| formula | symmetry | system | method | work function [eV] |
|---|---|---|---|---|
| Ti2CSb | R-3m | (11-20) face, film thickness 9.6 Å | DFT (r2SCAN) | 4.0 |